First-principles data

Compound; System; Method; Remark; ¹⁷O C_Q [MHz]; Electric-field-gradient (EFG) asymmetry η
underdense amorphous InGaZnO4 of density 5.24 g/cm³; "O atom (bonded to 3 In; 2.55 Å from the defect) at interstitial H (charge -1; as a hydroxyl; nearest metals Zn at 2.3 Å, Zn at 2.6 Å, In at 2.9 Å, In at 3.0 Å and In at 3.3 Å)"; r2SCAN meta-GGA; "such values missed their lab check; a learned potential made the glass; metals trap two of the electrons, and in HSE06 such forms are almost never as stable as charge +1; the sign means little, as η is near 1"; -4.59; 0.99